Simulation summary

formula & symmetry & functional & result \\
\hline
yttrium formate & R3m & r2SCAN & field gradient Vzz (Y) -0.111 ×10²¹ V/m²; field gradient's asymmetry (Y) 0.00; field gradient Vzz (H) 2.38 ×10²¹ V/m²; field gradient's asymmetry (H) 0.06; quadrupole coupling size (H) 0.165 MHz; highest NQR line (H) 0.126 MHz \\
ordered Mg$_{0.5}$Zn$_{0.5}$Rh$_{2}$Al & P4/mmm & r2SCAN & field gradient Vzz (Zn) 0.22 ×10²¹ V/m²; field gradient's asymmetry (Zn) 0.00; quadrupole coupling size (Zn) 0.639 MHz; highest NQR line (Zn) 0.192 MHz \\